First-principles data

BiSb3SeSTe4, isolated sheet | TPSS | ionisation energy: 5.1 eV
orthorhombic Ga$_{3}$AsSb$_{2}$ in Imm2, (100) surface, 4.3 Å thick layer | DFT-LDA | ionisation energy: 5.0 eV